First-principles data

crystal; space group; system; theory; result; expt.
aragonite-type lead(II) carbonate; -; (010) facet, 5.2 Å thick film; HSE06@PBE; calculated band gap Eg 5.43 eV; bulk PbCO3 (Pnma): band gap = 4.4 eV
monoclinic Tl3Al3Se5Te; Cm; Ge_{Al} (site 3 of 3), 1 in every 9 substituted; r2SCAN+D3(BJ)-ATM; "calculated maximum gap around the Fermi energy 0.612 eV; calculated HOMO-LUMO gap 0.000 eV"; -